Within DFT-r2SCAN, a (112)-oriented surface of orthorhombic SrCu6In6 [Immm] is found to have a surface energy per unit area of 0.86 J m-2.
Within r²SCAN+rVV10, a (101)-oriented surface of orthorhombic gold dioxide [Pnma] is found to have a surface energy per unit area of 0.47 J m-2.
Within r²SCAN+U+rVV10, a (001)-oriented surface of triclinic Ni2Mo3O11 [P-1] is found to have a surface energy per unit area of 0.45 J m-2.
Within r²SCAN+U, a (0001)-oriented surface of corundum-type dicobalt trioxide (spin-unpolarized) is found to have a surface energy per unit area of 2.26 J m-2.
A (010)-oriented surface of orthorhombic InGaSb2 [Pna2_1] was studied in DFT-r2SCAN, where its surface energy per unit area equals 0.43 J m-2.
A (10-10)-oriented surface of trigonal ZnIn11N12 [P31m] was studied in DFT-r2SCAN, where its surface energy per unit area equals 1.48 J m-2.
A (100)-oriented surface of monoclinic TlAgMgCdSe4 [Pc] was studied in DFT-r2SCAN, where its surface energy per unit area equals 0.33 J m-2.
Within r²SCAN+rVV10, the (134) surface of Er2RhSi2B [Fddd] is found to have a surface energy per unit area of 1.66 J m-2.
Within DFT-r2SCAN, a (110)-oriented surface of tetragonal La2ZnSiN4 [I-4] is found to have a surface energy per unit area of 0.91 J m-2.
Within DFT-r2SCAN, a (110)-oriented surface of triclinic Zn2Ga2S5 [P1] is found to have a surface energy per unit area of 0.61 J m-2.
Within DFT-r2SCAN, a (0001)-oriented surface of trigonal Sc2HgB3 [P-3m1] is found to have a surface energy per unit area of 0.74 J m-2.
The (210) surface of Mo3PtN [Pm-3m] was studied in DFT-r2SCAN, where its surface energy per unit area equals 2.50 J m-2.
Within DFT-r2SCAN, a (112)-oriented surface of tetragonal CsBaCaH3S [P4/nmm] (remark: perhaps lowered by a distortion) is found to have a surface energy per unit area of 0.06 J m-2.
Within DFT (LDA), a (10-11)-oriented surface of rhombohedral Zr2W3Re [R-3m] is found to have a surface energy per unit area of 3.38 J m-2.
A (11-3)-oriented surface of monoclinic YCdAsSe [C2/m] was studied in r²SCAN+rVV10, where its surface energy per unit area equals 0.72 J m-2.
A (41-50)-oriented surface of rhombohedral SrNiO2 [R-3] (spin-unpolarized) was studied in DFT-r2SCAN, where its surface energy per unit area equals 0.67 J m-2.
Within r²SCAN+rVV10, a (0001)-oriented surface of hexagonal beryllium diboride [P6/mmm] is found to have a surface energy per unit area of 0.80 J m-2.
The (001) surface of Ti6AlSnO [Pmn21] was studied in DFT-r2SCAN, where its surface energy per unit area equals 1.71 J m-2.
The (106) surface of ZrGeSi [I41/amd] was studied in DFT-r2SCAN, where its surface energy per unit area equals 1.42 J m-2.
Within r²SCAN+rVV10, a (01-12)-oriented surface of rhombohedral Tl6SiCS7 [R3] is found to have a surface energy per unit area of 0.24 J m-2.
Within DFT-r2SCAN, a (10-12)-oriented surface of trigonal aluminum orthotantalate [P3_121] is found to have a surface energy per unit area of 1.00 J m-2.
A (10-13)-oriented surface of hexagonal NpPt3 [P6_3/mmc] was studied in DFT-PBEsol, where its surface energy per unit area equals 1.69 J m-2.
Within r²SCAN+rVV10, the (11-20) surface of Cu3ZnRuIr3Te16 [R-3] (remark: perhaps lowered by a distortion) is found to have a surface energy per unit area of 0.69 J m-2.
Within DFT-r2SCAN, a (10-11)-oriented surface of hexagonal Cr2(TeO3)3 [P6_3/m] is found to have a surface energy per unit area of 0.53 J m-2.
A (100)-oriented surface of tetragonal Sr2TiGeO6 [P4/mmm] was studied in DFT-r2SCAN, where its surface energy per unit area equals 1.24 J m-2.
Within DFT-r2SCAN, the (111) surface of CaPd2Ga [Fm-3m] (remark: perhaps lowered by a distortion) is found to have a surface energy per unit area of 0.76 J m-2.
A (01-11)-oriented surface of trigonal trimagnesium diantimonide [P-3m1] was studied in r²SCAN+rVV10, where its surface energy per unit area equals 0.52 J m-2.
The (112) surface of Cu2BeSnSe4 [I-4] was studied in DFT-r2SCAN (remark: may be polar), where its surface energy per unit area equals 0.46 J m-2.
A (321)-oriented surface of cubic TiIr4Ga3 [Im-3m] was studied in DFT-r2SCAN, where its surface energy per unit area equals 1.54 J m-2.
Within DFT-r2SCAN, a (11-20)-oriented surface of hexagonal AlNbO3 [P-6m2] is found to have a surface energy per unit area of 2.01 J m-2.
Within DFT-r2SCAN, a (0001)-oriented surface of trigonal Ni2Pt7 [P-31m] is found to have a surface energy per unit area of 1.31 J m-2.
A (110)-oriented surface of grossular garnet Ca3Al2Si3O12 was studied in DFT-r2SCAN, where its surface energy per unit area equals 1.66 J m-2.